Simulation summary

Bi2Pb2Te5 [P-3m1] (r2SCAN-relaxed structure) was studied in PBEsol + Boltzmann transport with a constant mean free path (remark: not checked against measurements; without dispersion, so weakly bound layers or chains may lie too far apart; its Fermi surface is small, so slight doping could change this greatly; it has a gap, or nearly one, in some functional, so may be no metal), where its transverse orbital magnetoresistance Δρ/ρ at Bλ = 100 T nm (averaged over three axes) equals 20 %, its transverse orbital magnetoresistance Δρ/ρ at Bλ = 1000 T nm (averaged over three axes) equals 450 %, its three-axis-averaged longitudinal orbital magnetoresistance at Bλ = 100 T·nm equals 15 % and its three-axis-averaged longitudinal orbital magnetoresistance at Bλ = 1000 T·nm equals 140 %.
Within CCSD(T)//ωB97X-D3(BJ), the gas-phase dissociation La(SH)3 → La(SH)2 + SH (remark: not checked against measurements) is found to have a bond dissociation energy D_0 of 4.05 eV.